| Formula | System | Method | Remark | Result |
|---|---|---|---|---|
| diamond (carbon) | Ga(C), charge 0, spin 1/2, about C3v symmetry, nucleus: C with 4 C at 1.52 to 1.55 Å, 5.29 Å from the atom with the most spin, mean of 3 alike | DD-PBE0 on HSE06 geometries | - | isotropic ¹³C hyperfine coupling a 2.85 MHz; axial ¹³C hyperfine coupling b (A∥ = a + 2b) 1.27 MHz; net spin on the atom (in its Voronoi cell) 0.008 electrons |
| 4H-silicon carbide | Ta(Si), 4H polytype, charge 0, spin 1/2, on the quasi-cubic site of Si, about C1 symmetry, nucleus: C with 3 Si at 1.87 to 1.88 Å and 1 Ta at 2.12 Å, 2.12 Å from the atom with the most spin | HSE06 | not fully relaxed | isotropic ¹³C hyperfine coupling a -15.9 MHz; axial ¹³C hyperfine coupling b (A∥ = a + 2b) 1.30 MHz; net spin on the atom (in its Voronoi cell) 0.034 electrons; net s spin on the atom (in its PAW sphere) -0.002 electrons; net p spin on the atom (in its PAW sphere) -0.007 electrons |